Computed values

BaMn2Ge2 (#139), magnetic moments reversed on every other (110) plane by DFT (PBEsol) → magnetic moment per atom 0.00 Bohr magnetons per atom
AcFeO6Br (P312) by MGGAC → magnetic moment per atom 0.36 Bohr magnetons per atom
Sr2NiO3F (#129) by r2SCAN meta-GGA → magnetic moment per atom 0.14 Bohr magnetons per atom
C4H12Br4CuN2 (#15), external pressure of 6 GPa by DFT-LDA → magnetic moment per atom 0.04 Bohr magnetons per atom
MnIrCoSn (#216), uniaxial strain ∥ [110]: +2% by DFT (PBEsol) → magnetic moment per atom 1.25 Bohr magnetons per atom
Fe5Ga7 (#107), at the lattice parameters of Fe5Sn7 by DFT (PBEsol) → magnetic moment per atom 0.90 Bohr magnetons per atom
NpPd2Si2 (#139), +1.2% equibiaxial strain in (110) by r2SCAN meta-GGA (remark: not the ground state) → magnetic moment per atom 0.81 Bohr magnetons per atom
CoFe7B4 (#38), external pressure of 3 GPa by DFT (PBEsol) → magnetic moment per atom 1.00 Bohr magnetons per atom
Ru5CoNi2 (#139), external pressure of 16 GPa by LDA (VWN) → magnetic moment per atom 0.18 Bohr magnetons per atom
Mo2AuSe4 (#227), at the lattice parameters of Cr2AuSe4 by HSE03 → magnetic moment per atom 0.71 Bohr magnetons per atom
Rb2CrCl2Br2 (#139), ferromagnetic by r2SCAN meta-GGA → magnetic moment per atom 0.57 Bohr magnetons per atom
K2NiBr4 (#139) by MS0 → magnetic moment per atom 0.29 Bohr magnetons per atom
Na3CrH6 (#12) by DFT-LDA → magnetic moment per atom 0.30 Bohr magnetons per atom
Ta2MnS2Se4 (#156), ferromagnetic by vdW-DF → magnetic moment per atom 0.30 Bohr magnetons per atom
EuPtAs2 (#63) by r2SCAN meta-GGA → magnetic moment per atom 1.71 Bohr magnetons per atom
ErRu2GaC (#63) by r2SCAN meta-GGA → magnetic moment per atom 0.64 Bohr magnetons per atom
Gd2Co2B3C (#1), external pressure of 1.5 GPa by HSE06 hybrid DFT → magnetic moment per atom 2.07 Bohr magnetons per atom
CrIr3 (#221), shear strain of +1.5% between the [110] and [001] directions by HSE06 hybrid DFT → magnetic moment per atom 0.38 Bohr magnetons per atom
Ba4ZrTaRu2O12 (#166), -1% equibiaxial strain in (0001) by DFT (PBEsol) → magnetic moment per atom 0.15 Bohr magnetons per atom
In4MnPd5 (#123) by DFT-LDA (remark: not the ground state) → magnetic moment per atom 0.41 Bohr magnetons per atom
MnRh2In (#123), -1% equibiaxial strain in (001) by r2SCAN meta-GGA → magnetic moment per atom 1.15 Bohr magnetons per atom
Co2CuAl (#123), at the lattice parameters of Ru2CuAl by r2SCAN meta-GGA → magnetic moment per atom 0.68 Bohr magnetons per atom
Fe2Pt7 (#162), uniaxial strain ∥ [0001]: +1% by WC → magnetic moment per atom 0.94 Bohr magnetons per atom
CsYMnCl6 (#149) by DFT (PBEsol) → magnetic moment per atom 0.56 Bohr magnetons per atom
TiCoCu (I4mm) by r2SCAN meta-GGA → magnetic moment per atom 0.21 Bohr magnetons per atom
Pt2NiAgCo8 (#10), uniaxial strain ∥ [010]: -1% by HSE06 hybrid DFT → magnetic moment per atom 1.52 Bohr magnetons per atom
Cd3MnTe4 (#160), ferromagnetic by HSE06 hybrid DFT → magnetic moment per atom 0.62 Bohr magnetons per atom
Fe5SbAs3 (#44), shear strain of +2.25% between the [001] and [100] directions by DFT (PBEsol) → magnetic moment per atom 0.76 Bohr magnetons per atom
MnAl (#221), +2.4% biaxial (001) strain at constant perpendicular cell length by DFT (PBEsol) → magnetic moment per atom 0.95 Bohr magnetons per atom
LaFe2CoC (#123) by r2SCAN+rVV10 → magnetic moment per atom 1.20 Bohr magnetons per atom
HfFePd6 (#123) by DFT-LDA → magnetic moment per atom 0.55 Bohr magnetons per atom
Cr4Al3 (#139), +0.8% equibiaxial strain in (001) by r2SCAN meta-GGA (remark: doubtful) → magnetic moment per atom 0.15 Bohr magnetons per atom